Calculated properties

r2SCAN+rVV10 run on bare (0001) face of ruthenium, WCl5 adsorbed, 1.01 nm² of surface per supercell finished: shortest distance from the molecule's W to the surface's Ru = 2.47 Å, shortest distance from the molecule's Cl to the surface's Ru = 2.40 Å, elongation of the molecule's most stretched W-Cl bond on adsorption = 14 %, net Bader charge of the adsorbed molecule = -0.90 e